Simulation summary

Formula  Symmetry  Method  Result
Rb2UTe2Se  C2/m  HSE06  theoretical direct band gap 2.02 eV
V5S8 (pentavanadium octasulfide)  P312  r²SCAN+rVV10  closest V–S contact distance 2.34 Å